According to GGA-PBEsol, BiSTe2Y4 [Imma] (remark: doubtful: the cell and its end members may not have kept one structure) has an enthalpy of mixing ΔH_mix from the Cmmm end members Y4BiTe3 and Y4BiS3 of 87.30 meV per atom.
At the OFR2 level, Bi2S5TeY8 [Immm] (remark: doubtful: it includes the strain energy of another functional's geometry) shows an enthalpy of mixing ΔH_mix from the Cmmm end members Y4BiTe3 and Y4BiS3 of 71.63 meV per atom.